Calculated properties

MoVSe4 (space group No. 51), Bi_Se center (next to 1 Mo and 2 V), 1 of 16 replaced by r2SCAN+rVV10 → lattice parameter a 13.09 Å, lattice constant b 3.307 Å, c 5.768 Å, average of the 3 shortest interatomic distances from the doping site 2.930 Å, atomic volume change ΔΩ/Ω_0 1.653 %
MnPd2Ga (space group No. 139) by DFT-r2SCAN → lattice parameter a 4.032 Å, c 7.155 Å